Computed values

SiSbSe$_{3}$ in #148, 2D sheet, 2-layer | r2SCAN+D3(BJ) | average electron effective mass: 0.16 m_0
Cu$_{4}$ScInAl$_{2}$S$_{4}$Se$_{4}$ in #5 | DFT-r2SCAN | average electron effective mass: 0.21 m_0
ZrPt$_{2}$Se$_{5}$Te in #8, 2D sheet, 2-layer | optB88-vdW | average electron effective mass: 0.67 m_0
ordered Mg$_{0.25}$Hg$_{0.25}$Zn$_{0.125}$Cd$_{0.375}$S in #6 | DFT-r2SCAN | average electron effective mass: 0.16 m_0
tin platinum sulfide (SnPt$_{3}$S$_{8}$) in #10 | r2SCAN+D3(BJ) | average electron effective mass: 0.49 m_0
strontium lithium bismuth telluride (SrLiBiTe$_{3}$) in #11 | DFT-PBEsol | average electron effective mass: 0.19 m_0
Al$_{2}$Ge$_{2}$O$_{7}$ in #14 | DFT-r2SCAN | average electron effective mass: 0.39 m_0
Re2SSe2Te in P-1 | rev-vdW-DF2 | average electron effective mass: 1.32 m_0